DFT results

Crystal	Case	Functional	Remark	d_min(O_ads-Ti_surf) [Å]
MeOH adsorbed on bare TiN(100)	coverage 0.86 per nm², intact	RPBE	the program warned about an electronic state	2.45